Simulation summary

## YScNi<sub>2</sub>Sb<sub>2</sub> (No. 6)
r²SCAN+SOC results
r2SCAN E<sub>g</sub> w/ SOC: 0.32 eV

## In<sub>3</sub>GaTe<sub>4</sub> (No. 121)
r²SCAN+rVV10 results
average Bader charge of In: 0.63 e
average Bader charge of Ga: 0.68 e
average Bader charge of Te: -0.64 e

## I-AuBr (No. 141)
r²SCAN+rVV10 results
shortest Au–Br bond length: 2.42 Å

## Sr<sub>2</sub>Cr<sub>2</sub>O<sub>7</sub> (No. 2)
r²SCAN+U results
distance to the convex hull: 70 meV atom⁻¹
ρ: 4.12 g/cm³